Simulation summary

According to RPBE//rev-vdW-DF2, the surface reaction RuH(PF2)_ads → RuH_ads + PF2_ads over Ru(0001) has a forward activation barrier from the adsorbed reactant of 0.49 eV.